DFT results

A 2D slab of Cl3Ti in C2/c (1-layer slab) was studied in HSE06+D3(BJ) (remark: doubtful: the cells may differ in a second way, such as a distortion that only some of them made, so their differences needn't come from the stated change), where its theoretical band-gap energy equals 2.5 eV.

Li2InGaS4 in I-4 was studied in PBEsol+D3(BJ)+SOC, where its mh* (harmonic average over directions) equals 0.628 m_0.

Within r2SCAN, the neutral v_Zr defect in MoSi2Zr2 in P4/mbm (30-atom supercell, referenced to the pure elements) is found to have an E_f of 4.7 eV.

Within r2SCAN+D3(BJ)-ATM, the (010) surface of SrVO3 in P21/m (5.9 Å film) is found to have an electron affinity χ of 2.1 eV.